According to r²SCAN+rVV10, K3Fe2Se4 in Pnma has a mean on site force constant (K) of 32 N/m, a mean on site force constant (Fe) of 139 N/m and a mean on site force constant (Se) of 96 N/m.

At the r²SCAN level, CuSbF7 in Imma shows a mean on site force constant (Cu) of 226 N/m, a mean on site force constant (Sb) of 800 N/m and a mean on site force constant (F) of 157 N/m.